First-principles data

We ran GGA-PBEsol on Sn2Y in #63 (r2SCAN-relaxed structure, c < a < b) and found that its G/A (ballistic) across (001) is 0.557 ×10¹⁵ S/m², its G/A (ballistic) across (100) is 0.461 ×10¹⁵ S/m², its G/A (ballistic) across (010) is 0.381 ×10¹⁵ S/m², its G/A (ballistic) across (110) is 0.456 ×10¹⁵ S/m², its G/A (ballistic) across (101) is 0.496 ×10¹⁵ S/m² and its G/A (ballistic) across (011) is 0.556 ×10¹⁵ S/m². We ran G0W0@r2SCAN + r2SCAN relaxation energies on Si on F's site in alpha-AlF3 in R-3c (remark: an unsure finite-size correction; the host's gap may be too narrow; not converged with the cell's size; not checked against measurements) and found that its triple donor level (+3/+2) above E_v is 6.56 eV, its double donor level (+2/+1) above E_v is 6.71 eV and its triple acceptor level (−2/−3) above E_v is 12.30 eV. We ran r2SCAN+rVV10 on the 6-cation-layer free-standing (001) slab of C2/m θ-Al2O3 (indexed with a = 11.8 Å, b = 2.9 Å, c = 5.6 Å, (2×1) slab, each surface with 2 adsorbed HF per 34 Å²) (remark: not checked against measurements) and found that its cation interlayer relaxation Δd_1,2 vs. bulk (counted from the surface inward, top and bottom averaged) is 0.0 %, its cation interlayer relaxation Δd_2,3 vs. bulk (counted from the surface inward, top and bottom averaged) is 0.1 % and its cation interlayer relaxation Δd_3,4 vs. bulk (counted from the surface inward, top and bottom averaged) is 0.0 %. When the gas-phase dissociative ionization e⁻ + SiCl3(dmp) → SiCl3⁺ + dmp + 2 e⁻ (dmp: 3-dimethylaminopropyl) is calculated with PBE0-D3(BJ)//ωB97X-D3(BJ) (remark: not checked against measurements), the 0 K thermochemical limit for the reaction is 11.73 eV. When FeO(OH) → Fe(OH) + O (gas phase) is calculated with CCSD(T)//ωB97X-D3(BJ) (remark: not checked against measurements; some of this molecule's thresholds have a large triples correction; a ground state's spin is unsure), the D_0 is 4.71 eV. We ran r²SCAN on a vacancy of P in zinc-blende GaP in F-43m (charge -1, atom: Ga with 4 P at 2.34 to 2.38 Å, 4.6 Å from the defect) (remark: the vacancy's electrons may be shared out unevenly) and found that its ground-state Bader charge of Ga is 0.79 e and its shift in the QTAIM atomic charge of Ga from its value in the defect-free crystal is -0.01 e. When a Ti atom (bonded to 4 I, and to N of the surface) of intact adsorbed TiI4 on β-Si3N4 (0001) facet functionalized with NH2 at 6.0/nm² and NH at 6.0/nm² (surface concentration Γ = 0.67 nm⁻²) is calculated with PBEsol ΔSCF on r2SCAN+rVV10 geometries (remark: its lab check passed, but had no case like this; its calibration, in a metal, may not carry over; a bond of the surface opens; less sure, as electrons probably drifted into a level that the hole pulls down; less sure for a transition metal in a compound), the binding energy E_b of the titanium 2p3/2 level with respect to the vacuum level of the surface without adsorbates (calibrated to one measured line) is 459.81 eV. When an In atom (neighbours O at 2.04, 2.09, 2.12, 2.14 and 2.31 Å; nearest metal Zn at 2.92 Å; 4.61 Å from the defect) at an O vacancy (charge +1; the missing O was bonded to 2 Ga and 1 Zn; nearest metals Ga at 1.7 Å, Ga at 2.2 Å, Ga at 3.1 Å, Zn at 3.3 Å and Zn at 3.4 Å) in amorphous In-Ga-Zn oxide (In:Ga:Zn = 1:1:2) is calculated with r²SCAN (remark: a learned potential made the glass; this form is never the stable one in HSE06), the local s spin magnetization inside the PAW sphere is 0.006 electrons, the p-orbital spin population in the atom's PAW sphere is 0.002 electrons and the n_d↑ − n_d↓ in the atom's PAW sphere is 0.001 electrons. We ran ωB97M-V//ωB97X-D3(BJ) on dissociative ionization of gas-phase HfClBr3 by electron impact to give HfClBr2⁺ + Br + 2e⁻ (remark: not checked against measurements) and found that its 0 K thermochemical limit for the reaction is 12.10 eV. When the gas-phase dissociation ScH → Sc + H is calculated with r2SCAN-D4//ωB97X-D3(BJ) (remark: not checked against measurements; a ground state's spin is unsure), the D_0 is 2.57 eV. We ran binary-encounter-Bethe (BEB) theory on Hartree-Fock orbitals with an ωB97M-V threshold on gaseous BMe3(AsH3) (name: (arsine)trimethylboron) (remark: not checked against measurements) and found that its total electron ionization (EI) cross-section maximum is 15.9 Å² and its energy of the electron-impact ionisation cross-section maximum is 68 eV. We ran HSE06 on r2SCAN geometries on an O atom (bonded to 4 In; 3.89 Å from the defect) at an O vacancy (charge +2; the missing O was bonded to 4 In; nearest metals In at 2.0 Å, In at 2.4 Å, In at 2.5 Å, In at 2.7 Å and In at 3.2 Å) in amorphous In2O3 (remark: such values missed their lab check; a learned potential made the glass; includes a lasting rearrangement of the glass) and found that its ¹⁷O C_Q is -2.67 MHz. We ran LAK on r2SCAN geometries on an O atom (neighbours Ga at 1.94 Å (which has 5 O), Zn at 2.00 Å (4 O), Zn at 2.00 Å (4 O), Ga at 2.05 Å (4 O); 2.39 Å from the defect) at interstitial H (charge -1; as H on metal; nearest metals Ga at 1.7 Å, Zn at 1.9 Å, Ga at 2.4 Å, Ga at 2.6 Å and Ga at 3.2 Å) in amorphous InGaZnO4 generated with a cooling rate of 3 K/ps (remark: such values missed their lab check; a learned potential made the glass; usually not the lowest form at this charge) and found that its ¹⁷O C_Q is 1.86 MHz and its quadrupolar asymmetry parameter η_Q is 0.84. We ran DD-RSH-CAM on Ti in an interstitial position in cuprite dicopper oxide (remark: this charge state isn't settled) and found that its shortest Ti–O separation, defect charge +3 is 1.97 Å. We ran r2SCAN+rVV10 on the fluorine adatom defect on an unsupported β-phase antimonene monolayer (remark: not checked against measurements) and found that its neutral defect formation energy referenced to F2 gas is -2.26 eV. We ran r2SCAN+rVV10 on the removal of one surface atom as SiF2(g) on clean p(2×2)-reconstructed Si(100) surface with asymmetric (buckled) dimers after uptake of 3.4 HF/nm² (surface unit cell of 1.18 nm²) (remark: not checked against measurements; an upper bound) and found that its removal energy of the most easily removed site found, with surface species providing any ligands is 5.36 eV. When an extra O atom in amorphous Ta4N (mean over cells) is calculated with r²SCAN (remark: not checked against measurements; a learned potential made the glass), the zero-point correction to the activation energy of permeation (from triplet O2 gas) is 0.01 eV. We ran a collision-limit estimate on ωB97M-V//PBE0-D3(BJ) on the gas-phase reaction TaCl(NMe2)4 → Ta(NMe2)4 + Cl (remark: not checked against measurements) and found that its log10(k∞,max/s⁻¹) at 200 °C is -28.8, its log10(k∞,max/s⁻¹) at 300 °C is -20.8 and its log10(k∞,max/s⁻¹) at 400 °C is -15.3. When the loss of one CH3CH(CH2)CH3 ligand from Al(CH3CH(CH2)CH3)3Cl* to form Al(CH3CH(CH2)CH3)2Cl* + CH3CH(CH2)CH3* on the aluminum/scandium-terminated Al3Sc(111) facet is calculated with RPBE//rev-vdW-DF2 (remark: this method puts whole depositions too far uphill), the ΔE_rxn (species adsorbed separately) is -0.52 eV. When the Ir(CO)3 + Cl⁻ channel of DEA to gaseous IrCl(CO)3 is calculated with r2SCAN-D4//ωB97X-D3(BJ) (remark: not checked against measurements), the 0 K thermochemical limit for the reaction is 0.34 eV. When Cl on C's site next to a vacancy of C in 4H-SiC in P63mc (4H polytype, charge +2, spin 1/2, on the quasi-cubic site of C and the quasi-cubic site of C, about C1 symmetry, nucleus: Si with 3 C at 1.87 to 1.91 Å and 1 Si at 2.62 Å, 3.2 Å from the atom with the most spin) is calculated with HSE, the Voronoi spin population of the atom is 0.193 electrons, the integrated s spin density inside the atomic PAW sphere is 0.023 electrons, the p-orbital spin population in the atom's PAW sphere is 0.072 electrons and the atomic d spin population ρ_d (PAW sphere) is 0.006 electrons. When the gas-phase fragmentation of the rearranged MoCl6⁺ cation to Cl⁺ and neutral MoCl5 is calculated with ωB97M-V//ωB97X-D3(BJ) (remark: not checked against measurements; far from the other functionals), the E_diss at 0 K is 5.18 eV. When an extra Sr atom in amorphous Al2O3 (charge +2, mean over cells' lowest sites) is calculated with r²SCAN (remark: a learned potential made the glass), the Bader charge on the Sr atom is 1.63 e and the total magnetic moment is 0 μ_B. When InGaZnO4 (R3m) with W on 11.1% of the Ga sites (1.4×10²¹ cm⁻³) (crystal with Ga and Zn in separate layers, periodic array of neutral dopants, at the undoped r2SCAN lattice, site symmetry m, no spin-orbit coupling) is calculated with LAK on r2SCAN geometries (remark: not checked against measurements; another form is close in energy, and other methods may prefer it), the Fermi level position with respect to the conduction band edge (E_F − E_c) is 1.260 eV. When a substitutional N impurity at the O site in zincite (zinc(II) oxide) (spin magnetic moments of 1 and 0 μB in charge states 0 and -1, respectively) is calculated with HSE (remark: this level is far from its measurements), the ΔQ (0/-1) is 2.41 amu^½ Å and the ΔR_max between charge states 0 and -1 is 0.13 Å. We ran ωB97X-D3(BJ) on gaseous HfCp(OH)⁺ (doublet, cation of: (cyclopentadienyl)(hydroxo)hafnium) and found that its q_Hirshfeld(Hf) is 0.89 e, its Hirshfeld charge on the Cp ligand is 0.22 e, its total Hirshfeld charge on the hydroxido ligand is -0.12 e, its Hirshfeld N_α − N_β for the Hf atom is 0.88, its Hirshfeld spin population on the Cp ligand is 0.11 and its unpaired spin population on the hydroxyl ligand from Hirshfeld analysis is 0.01. When the reaction O-H* + Mo(NtBu)2(NMe2)2 → O-Mo(NtBu)2(NMe2)* + HNMe2 (Mo(NtBu)2(NMe2)2 = bis(tert-butylimido)bis(dimethylamido)molybdenum) at a full inhibitor layer of acetic acid (bound by AcOH + OH* → C2H3O2* + H2O; 3.4 per nm²), less one molecule per cell, on a-SiO2 slab with 4.1 surface OH per nm² (1.45 nm² supercell, gas pressure 10 Pa) is calculated with transition-state theory on HSE06-D3(BJ)//r2SCAN+rVV10 (remark: not checked against measurements; an unconfirmed saddle; one patch of a glass that a learned potential made; the slab has a lower form; with estimated vibrations), the activation energy of the reaction from the adsorbed state, from the local Arrhenius slope at 250 °C is 0.10 eV, the log10 of the first-order rate constant for reaction of the adsorbed species, in s⁻¹, at 250 °C is 11.4, the lg(k_rev/s⁻¹), T = 250 °C is 11.5 and the log10 of the reactive sticking coefficient at 250 °C is -0.1. When a near-interface Si dangling bond with three N back-bonds at Si3N4 on both polar faces of GaN (5.1 Å into the amorphous Si3N4 from interface 2, the N face, (000-1), of GaN against Si3N4, total charge 0, reaction: Si-H → bare Si + H on a nearby anion) is calculated with HSE (remark: one path at one site in one model; not checked against measurements), the reaction energy is 1.40 eV. We ran transition-state theory on HSE06-D3(BJ)//r2SCAN+rVV10 (no better than guessing on published processes) on the initial uptake of bis(cyclopentadienyl)dihydridomolybdenum with no inhibitor on Si(100)-(2×1):H with one H per dimer atom versus amorphous SiO2 with 4.1 OH nm⁻² (precursor partial pressure 10 Pa) (remark: r2SCAN+rVV10 missed its lab check on sticking probabilities; first steps on ideal surfaces, not a film's selectivity; one patch of a glass that a learned potential made; the slab has a lower form; this approach missed its lab check on selectivity; uptake on H-terminated Si is rough; uptake on SiO2 may be too high) and found that its log10 uptake rate ratio (H-terminated Si/SiO2) at 350 °C is -4.7. When one CO molecule in OSG network (SiCOH) of composition Si32C16O48H32 whose bridging units are 25% CH2 (most stable location in one simulation box, center-to-nearest-atom distance in undisturbed glass: 2.88 Å, shortest contact: O···H 2.58 Å) is calculated with r2SCAN+rVV10 (remark: not checked against measurements; the glass is a bond-switching model), the E(host + dissolved gas) − E(host) − E(free gas) is -0.32 eV and the ΔZPE of dissolution is 0.02 eV. When gaseous Zn(SMe)2 (name: bis(methanethiolato)zinc) is calculated with binary-encounter-Bethe (BEB) theory on Hartree-Fock orbitals with an ωB97M-V threshold (remark: not checked against measurements), the total electron ionization (EI) cross-section maximum is 16.1 Å² and the energy of the electron-impact ionisation cross-section maximum is 67 eV. We ran LAK on r2SCAN geometries on an In atom (bonded to 5 O and 1 H; to 5 O without the defect; 2.09 Å from the defect) at interstitial H (charge -1; as H on metal; nearest metals In at 1.9 Å, In at 2.1 Å, In at 2.9 Å, In at 3.0 Å and Zn at 3.4 Å) in amorphous In-Ga-Zn oxide (In:Ga:Zn = 4:1:1) (remark: such values missed their lab check, which had only other elements; a learned potential made the glass; usually not the lowest form at this charge; the sign means little, as η is near 1) and found that its ¹¹⁵In C_Q is -248 MHz.